| formula | space group | theory | result |
|---|---|---|---|
| VCo5Ga2 | I4/mmm | r2SCAN | unscreened plasma energy of free electrons 3.38 eV; least unscreened plasma energy over polarisations 2.44 eV; lowest plasmon 16.45 eV; sunlight absorbed by an opaque piece 41 %; daylight through a 10 nm film 15 %; width of hyperbolic range 0.00 eV |
| Rb2LiNbCl6 | C2/m | r2SCAN+rVV10 | nearest neighbours (Li–Cl) 2.47 Å; nearest neighbours (Nb–Cl) 2.48 Å; nearest neighbours (Rb–Cl) 3.39 Å |